Simulation summary

adsorbed SiH2N(CH3)2 on W(110) by r²SCAN+rVV10//rev-vdW-DF2 (remark: the same calculation in rev-vdW-DF2 missed its lab check) → formation energy (against CH4(g), NH3(g), SiH4(g) and H2(g)) -1.32 eV
cleavage of free CoI(CO)2⁺ into Co(CO)2 and I with the charge retained on the I fragment by ωB97M-V//ωB97X-D3(BJ) (remark: not checked against measurements; the double hybrid and the other functionals disagree; includes a large, rough spin-orbit shift; a ground state's spin is unsure) → dissociation energy at 0 K 4.66 eV
InSb (F-43m), Mn on In's site at the intrinsic stacking fault on (111), charge -1 by PBEsol on r²SCAN geometries (remark: not checked against measurements) → segregation energy (on the site nearest the fault plane, negative if bound, from the side of the polar fault on which the guest's energy is lower) 0.006 eV, segregation energy (on the lowest site near the fault, negative if bound, from the side of the polar fault on which the guest's energy is lower) -0.006 eV
amorphous phase of In-Ga-Zn-O with 4:2:3 cation stoichiometry, O atom (neighbours In at 2.16 Å (which has 5 O), In at 2.27 Å (5 O), In at 2.29 Å (6 O), In at 2.38 Å (6 O); 2.02 Å from the defect) at an O vacancy (charge +2; the missing O was bonded to 3 In and 1 Ga; nearest metals In at 2.0 Å, In at 2.4 Å, In at 2.7 Å, Ga at 2.9 Å and In at 3.2 Å) by r²SCAN ΔSCF (remark: not checked against measurements; a learned potential made the glass; without the cell's charged background, about 0.2 eV higher per unit of positive charge) → core-level O 1s binding-energy shift (relative to its element's mean in the defect-free film) 0.05 eV
splitting of Ir(CO)2⁺ in vacuum into neutral Ir(CO) and the CO cation by ωB97M-V//ωB97X-D3(BJ) (remark: not checked against measurements; a ground state's spin is unsure; the ion may have a lower form) → dissociation energy at 0 K 7.70 eV
alpha-Al2O3 (R-3c), C on Al's site next to Si on Al's site, charge +2, atom: C with 3 O at 1.30 Å, part of the defect by HSE06 ΔSCF on r²SCAN geometries (remark: such values missed their lab check) → core-level C 1s binding-energy shift (relative to C on Al's site at charge +1) 0.33 eV
the gas-phase dissociative electron attachment e⁻ + NbFCl3 → NbCl3 + F⁻ by B2GP-PLYP-D3(BJ)//ωB97X-D3(BJ) (remark: not checked against measurements) → thermochemical threshold energy at 0 K 2.24 eV
gaseous ZrCl4(NCMe), name: (acetonitrile)tetrachlorozirconium by r²SCAN-D4//ωB97X-D3(BJ) (remark: not checked against measurements) → vertical ionization energy 10.03 eV, adiabatic ionization energy 9.40 eV, vertical electron affinity 0.72 eV, adiabatic electron affinity (the anion is in loosely held pieces) 1.22 eV, anion vertical detachment energy (the anion is in loosely held pieces) 2.46 eV
4H-SiC (P63mc), B on the C site paired with O on the C site (B(C)–O(C)), 4H polytype, charge +1, Cs symmetry, atom: the defect's B, with 4 Si as neighbours by r²SCAN → on-site force constant (stiffest axis, with all other atoms held) 31.7 eV/Å², on-site force constant (middle axis, with all other atoms held) 27.7 eV/Å², on-site force constant (softest axis, with all other atoms held) 21.2 eV/Å²
Al3Zr (Pm-3m), Al vacancy (V(Al)) by RPBE + dilute-defect thermodynamics with r²SCAN vibrations (remark: the same calculation in r2SCAN missed its lab check on diffusion in compounds) → log10 of the equilibrium concentration per lattice site at 400 °C (stoichiometric crystal) -4.4, log10 of the equilibrium concentration per lattice site at 400 °C (0.2 at.% excess Al) -5.1, log10 of the equilibrium concentration per lattice site at 400 °C (0.2 at.% excess Zr) -3.7
gas-phase reaction MoO2Br2 + SiH(OSiH3)3 → MoH(O)2Br + SiBr(OSiH3)3, second reactant: a molecular model of a hydride; surface modeled: silica by transition-state theory with Eckart tunneling on ωB97M-V//ωB97X-D3(BJ) (remark: not checked against measurements) → log10 of the reaction probability per collision (100 °C, high-pressure limit) -20.7, log10 of the reaction probability per collision (200 °C, high-pressure limit) -17.8, log10 of the reaction probability per collision (300 °C, high-pressure limit) -15.8, log10 of the reaction probability per collision (400 °C, high-pressure limit) -14.4
surface reaction Si2_ads → 2 Si_ads at the Al/Ni-terminated (110) surface of NiAl by harmonic transition-state theory on rev-vdW-DF2 (remark: this method missed its lab check on barriers; the saddle has no imaginary mode on a rigid slab) → log10 of the forward rate constant in s⁻¹ (200 °C) 9.8, log10 of the forward rate constant in s⁻¹ (300 °C) 10.3, log10 of the forward rate constant in s⁻¹ (400 °C) 10.6, log10 of the backward rate constant in s⁻¹ (300 °C, per site at unit coverages) 12.9